DFT results

According to r²SCAN+rVV10, hexagonal Ge1 Mo31 S64 (space group P6̄m2) has a formation energy of -0.94 eV/atom.
According to HSE06 hybrid DFT, monoclinic As1 Ge3 Li1 Te5 (space group Cm) has a calculated band gap of 0.55 eV.